Computed values

[r²SCAN] H interstitial in amorphous In-W-O (In:W = 14:1), 156-atom sample no. 2 (remark: a learned potential made the glass; not checked against measurements): mean O-site energy relative to the most stable form identified, over all O sites, +1 charge state = 0.59 eV, standard deviation of the energy distribution over all O sites, +1 charge state = 0.30 eV
[r²SCAN] interstitial H in amorphous In-Hf-Zn oxide (In:Hf:Zn = 3:1:2), 145-atom sample no. 6 (remark: a learned potential made the glass; not checked against measurements): mean O-site energy relative to the most stable form identified, over all O sites, +1 charge state = 1.20 eV, standard deviation of the energy distribution over all O sites, +1 charge state = 0.43 eV